| Formula | Space group | Case | Method | Result |
|---|---|---|---|---|
| Cd5NiO6 | P31m | - | PBEsol | cell volume per atom 15 Å^3/atom |
| Rh5Ge | C2/m | +1.5% biaxial strain in the (001) plane | r²SCAN | unit cell dimension a 4.737 angstrom; b lattice parameter 8.243 angstrom; cell parameter along the c axis 4.601 angstrom; volumetric mass density 11.54 g/cm^3; avg. NN distance r$_{NN}$ 2.671 angstrom; shortest bond length from Ge to its first coordination sphere 2.664 angstrom |
| Fe$_{5}$Ni$_{6}$Si | C2/m | - | r2SCAN+rVV10 | net magnetization 1.5 μB/atom |
| Zr3B2 | P4/mbm | - | HSE06 | elastic stiffness constant C$_{33}$ 227.6 GPa; elastic stiffness constant C$_{44}$ 101.0 GPa; Voigt-Reuss-Hill Poisson ratio ν$_{VRH}$ 0.276; speed of sound (longitudinal, polycrystalline) 6.353 km s⁻¹; transverse sound velocity v$_{t}$ of the polycrystalline aggregate 3.536 km s⁻¹; θ$_{D}$ from the mean sound velocity 474.6 K |